Simulation summary

r2SCAN+rVV10 run on Ru(0001), with a full layer of H in fcc hollows, surface Ru atom (bonded to 4 H and 9 Ru; 0.1 Å above the adsorbate-free surface's top heavy atom) beside reacted Cl2 (split into 2 × Cl (on Ru)), coverage 0.99 per nm² (remark: other products may be lower) finished: shortest bond length Ru-H = 1.59 Å, longest bond length Ru-H = 1.80 Å, shortest bond length Ru-Ru = 2.69 Å, longest bond length Ru-Ru = 2.74 Å